DFT results

Formula; Symmetry; System; Functional; Remark; Result
LiIn2N2; R-3m; -; r2SCAN+rVV10; -; net magnetization 0.00 Bohr magnetons per atom
PtSe; P42/mmc; -; r2SCAN+D4; -; net magnetization 0.00 Bohr magnetons per atom
Ba3MgTe2S3(10-1) slab; P21, No. 4; -; r2SCAN+rVV10; -; surface energy 0.33 J m⁻²
TlGeTaO5; Pna21; -; DFT (r2SCAN); -; net magnetization 0.00 Bohr magnetons per atom
Ba3ScTe5 (barium scandium telluride); P63/mcm, No. 193; -; r2SCAN+rVV10; -; "spectral width of the transparent region above the lowest plasmon frequency 0.00 eV; photon-energy span of the hyperbolic band 0.79 eV; chroma √(a*² + b*²) 4; L* 59; CIELAB red–green component -2; CIE b* -4"
Mg2AgB3 (magnesium silver boride); P-3m1, No. 164; -; DFT (r2SCAN); -; cell volume per atom 11.7 A^3/atom
Tl2RuO4; Pnma; -; DFT (r2SCAN); -; calculated band gap 0.99 eV
ZnSc2O4; Fd-3m; temperature: 300; DFT (r2SCAN); -; "r2SCAN BTE lattice thermal conductivity along c at room temperature 15.17 W m⁻¹ K⁻¹; increase in κL from natural abundance to isotopically pure at room temperature in r2SCAN 1.2 %"
scacchite (MnCl2); R-3m; temperature: 300; r2SCAN+U+rVV10; without scattering by spins; "largest eigenvalue of κ_lat (r2SCAN+U, phonon BTE, T = 300 K) 5.64 W m⁻¹ K⁻¹; r2SCAN+U BTE mean phonon thermal conductivity at room temperature neglecting phonon-isotope scattering 4.14 W m⁻¹ K⁻¹; BTE-calculated LTC along the a axis at room temperature using r2SCAN+U 5.64 W m⁻¹ K⁻¹; lattice thermal conductivity along the b axis at room temperature (BTE, r2SCAN+U) 5.64 W m⁻¹ K⁻¹; lattice thermal conductivity along the c axis at room temperature (BTE, r2SCAN+U) 1.09 W m⁻¹ K⁻¹"
(PH4)Cl·3HF; R3, No. 146; -; r2SCAN+rVV10; -; net magnetization 0.00 Bohr magnetons per atom
TlBaPrSc2Se2S4; Cc, No. 9; -; hybrid DFT (HSE06); 4f levels left out; calculated band gap 2.21 eV
BaSO3; R3m; -; DD-RSH-CAM with spin-orbit coupling; -; calculated band gap 6.85 eV